Calculated properties

Within optB88-vdW, V2W2CN3 in Pmm2 (+2% biaxial strain in the (001) plane) is found to have a volume of 10.0 Å³ per atom.
MgZn2O3 in Cmc2_1 (-1% biaxial strain in the (010) plane) was studied in PBE, where its longest distance from O to its first shell of neighbours equals 2.011 Å and its strain normal to the (010) plane equals 1.039 %.
Within LDA, SrCuOS in Pmmm (on the lattice of CaCuOS) is found to have a mean Fermi velocity of 5.604 10⁵ m/s.
Within LDA, Si2GeO6 in C222 (-1% biaxial strain in the (001) plane) is found to have a lattice constant a of 5.059 Å, a lattice constant b of 8.894 Å, a lattice constant c of 5.717 Å, a density of 2.902 g/cm³, a mean distance to the nearest neighbour of 1.619 Å and a shortest distance from Si to its first shell of neighbours of 1.603 Å.